First-principles data

orthorhombic ordered Mo5Ge1.5Si1.5 (No. 42), -3.6% uniaxial strain along [100]
functional: DFT (PBE)
lattice parameter a: 4.784 Å
unit-cell parameter b: 13.94 Å
cell parameter along the c axis: 14.01 Å
density: 8.966 g/cc
average nearest-neighbour interatomic distance: 2.529 Å
min. Si–1NN distance: 2.547 Å

Hf2Ta3WC6 (C2), -1% uniaxial strain along [100]
functional: DFT (PBE)
longest C–neighbour distance in the first coordination sphere: 2.286 Å
average Poisson strain: 0.246 %

chalcopyrite AgAlSe2 (I-42d), -1.5% biaxial strain in the (110) plane
functional: PBE+D3(BJ)
E_strain: 2.810 meV/atom
average in-plane normal stress (+ tensile, − compressive): -1.219 GPa

ScCuCo2S4 (P4/mmm)
functional: SevenNet-0 (machine-learned potential)
remark: doubtful: it relaxed to a cell whose proportions differ from the given one's by over 8%
lowest q = 0 optical phonon frequency ν_opt (minus sign if imaginary): -117.7 cm-1